Calculated properties

Q: What does HSE06 give for interstitial C near the interface of SiO2 on the polar faces of 4H-SiC (0.5 Å into the 4H-SiC from interface 1, the Si face, (0001), of 4H-SiC against SiO2, bonded to 2 C + 1 Si at charge +2, bonded to 1 C + 3 Si at charge -2) (remark: one site in one model; a lower state of another sort isn't counted; this method missed its lab check)?
A: The thermodynamic charge-state transition energy (0/-1) measured from the valence band top of 4H-SiC is 2.38 eV, the (0/-1) level below EC of 4H-SiC is 0.76 eV, the (0/-1) charge transition level above the VBM of amorphous SiO2 is 4.55 eV and the thermodynamic transition level (0/-1), energy below the conduction band minimum of amorphous SiO2 is 2.92 eV.